* Au-In compound Au2In (space group I4/mcm, No. 140), (101) slab, 9.1 Å film: HSE12s work function Φ 4.5 eV
* vanadium tungsten tantalum carbide VWTaC3 (space group P3m1, No. 156), (11-20) slab, 9.2 Å film: DFT-HSE06 work function Φ 4.1 eV